Computed values

Task: estimate the PBEsol+DMFT result for Pb2NbTaO6 (lead niobium tantalum oxide) in P4/mmm, No. 123.
Answer: largest lasting moment of a d shell in the paramagnet 0.252 μB, largest instantaneous moment of a d shell 1.522 μB and mass enhancement of the quasiparticles 1.163

Task: estimate the PBEsol+DMFT result for BaCaRu2O6 in P3m1.
Answer: largest lasting moment of a d shell in the paramagnet 0.881 μB, largest instantaneous moment of a d shell 1.733 μB and mass enhancement of the quasiparticles 1.884